Computed values

crystal; space group; functional; remark; mixing energy relative to Rb2Au2SeTe and Rb2Au2SeS in the Amm2 structure [meV per atom]
orthorhombic Au4Rb4Se2TeS; Imm2; LDA; doubtful: it relaxed to a cell whose proportions differ from the given one's by over 8%; -0.530